Benchmark for ilmenite MnNiO3 (R-3)

Lattice constant c. Calculations give 13.77 Å with PBE+U. Experiment gives 13.59 Å (ilmenite, 298 K), 13.601 Å (ilmenite, 298 K) and 13.582 Å (ilmenite).

Net moment. Calculations give 0.2 μB/atom with r²SCAN and 0.2 μB/atom with PBE+U. In the lab it is 0.088 μB (saturation moment per atom, 298 K, room temperature, not ground state) and 0.152 μB (saturation moment per atom, 0 K).

Lattice constant a. Calculations give 4.978 Å with PBE+U. Experiment gives 4.905 Å (ilmenite, 298 K), 4.905 Å (ilmenite) and 4.901 Å (ilmenite, 298 K).